Q: What does HSE06 with spin–orbit coupling give for GaP0.375Sb0.625/AlP on GaAs(110)?
A: The barrier height for holes going from GaP₀.₃₇₅Sb₀.₆₂₅ to AlP is 1.58 eV, the calculated band gap Eg of GaP₀.₃₇₅Sb₀.₆₂₅ is 0.621 eV and the calculated band gap Eg of AlP is 2.05 eV.